Simulation summary

With r2SCAN meta-GGA, we obtain for NiPd₆Sb (P4/nmm) (remark: the magnetic order is undecided) a largest local moment of 1.02 μB, a saturation magnetisation μ_0M_s of 0.00 T, a modulus of the electron spin polarization P(E_F) of 0.00 % and a min(E_non-FM) − E_FM of -3 meV per magnetic atom.

With r2SCAN+DMFT at 600 K with a fixed double counting, paramagnetic, we obtain for Mn₁₁Si₉N₂₀ (I4̄) (double counting: fixed, bands: r2scan, kelvin: 600) a paramagnetic DMFT band gap of 0.0 eV, a largest persistent on-site moment along one axis in the paramagnetic DMFT solution of 4.51 μB and a maximum root-mean-square z component of the instantaneous local moment in DMFT of 4.56 μB.